1. CsPbI3 (P4/mbm): r²SCAN+rVV10 magnetic moment 0.0 μB/atom
2. rhombohedral Sr₃RhO₆ (R3̄c): r2SCAN magnetic moment 0.0 μB/atom
3. cubic ScTiCu₄ (F4̄3m): r2SCAN magnetic moment 0.0 μB/atom
4. tetragonal BaICl (P4/nmm): r²SCAN+rVV10 magnetic moment 0.0 μB/atom
5. rhombohedral Ba₃Bi₂Te₂S₄ (R3̄m): r²SCAN+rVV10 magnetic moment 0.0 μB/atom
6. rhombohedral YCd(CO₃)₂ (R3̄): r2SCAN (remark: the magnetic order is undecided) magnetic moment 0.1 μB/atom
7. tetragonal Cs₂NiPdF₈ (P4/mmm): r²SCAN+U magnetic moment 0.0 μB/atom
8. hexagonal Zr₆RuZn₂ (P6̄2m): r2SCAN magnetic moment 0.0 μB/atom